DFT results

[GGA-PBE] Pb3ZnO4 (space group Cm) (remark: doubtful: it includes the strain energy of another functional's geometry): formation energy from the elements = -1.00 eV/atom
[GGA-PBEsol] InAl₅P₆ (space group Pmm2): formation energy from the elements = -0.51 eV/atom
[r²SCAN] ZrGeO4 (space group P-4m2) (remark: doubtful: it includes the strain energy of another functional's geometry): formation energy from the elements = -2.53 eV/atom
[GGA-PBE] PbZrO3 (space group P4mm): formation energy from the elements = -2.48 eV/atom
[r²SCAN] NbMoS₂Se₂ (space group P6̄m2) (remark: doubtful: it includes the strain energy of another functional's geometry): formation energy from the elements = -0.94 eV/atom
[GGA-PBE] ordered LiTa₀.₅Nb₀.₅O₃ (space group R3̄) (remark: doubtful: it includes the strain energy of another functional's geometry): formation energy from the elements = -2.61 eV/atom
[PET-OMat-S (machine-learned potential)] YAlB₂N₄ (space group P3m1): formation energy from the elements = -0.63 eV/atom
[r²SCAN] ordered Zr₀.₅Ti₀.₅Si (space group Pmn2₁) (remark: doubtful: it includes the strain energy of another functional's geometry): formation energy from the elements = -0.88 eV/atom
[r²SCAN] AuInTeSe (space group R3m): formation energy from the elements = -0.23 eV/atom
[r²SCAN] K₆SbBi (space group P6̄m2) (remark: doubtful: it includes the strain energy of another functional's geometry): formation energy from the elements = -0.53 eV/atom
[GGA-PBEsol] Ba₃C (space group P6₃/mcm): formation energy from the elements = 0.31 eV/atom
[GGA-PBE] Zr₃Sn₃N₈ (space group R3̄m) (remark: doubtful: it includes the strain energy of another functional's geometry): formation energy from the elements = -0.51 eV/atom
[optB86b-vdW] ordered Sc₀.₈Al₀.₂N (space group R3̄m) (remark: doubtful: it includes the strain energy of another functional's geometry): formation energy from the elements = -1.98 eV/atom
[rev-vdW-DF2] SnCd₃S₄ (space group P4/mmm): formation energy from the elements = -0.60 eV/atom
[r²SCAN] rhombohedral B4C (space group R-3m): formation energy from the elements = -0.07 eV/atom [lab value: formation enthalpy -17.1 kcal/mol (298 K)]
[r2SCAN+D4] quartz (silica) (space group P3₂21): formation energy from the elements = -3.09 eV/atom [lab value: formation enthalpy -910.94 kJ/mol, or -3.1471 eV/atom (alpha quartz)]